AlAuCuHf (F-43m) by r²SCAN (remark: metallic, and in good metals electrons carry most of the heat) → Pugh's ductility index (B/G) 4.69, longitudinal wave velocity 4.08 km s⁻¹, sound velocity vT (shear mode) 1.66 km s⁻¹, Debye velocity 1.88 km s⁻¹, Debye temperature (ΘD) 221 K, minimum lattice thermal conductivity 0.64 W/mK